First-principles data

## W on Hf's site near the interface of amorphous HfO2 on monolayer WS2, 5.7 Å into the amorphous HfO2 from interface 1, at a site bonded to 6 O
HSE06+D3(BJ) results
remark: one site in one model; shallow levels aren't counted
most stable charge state for EF at the valence band maximum of monolayer WS2: 2 e
lowest-energy charge state when the Fermi level is at the conduction band edge of the WS2 monolayer: 1 e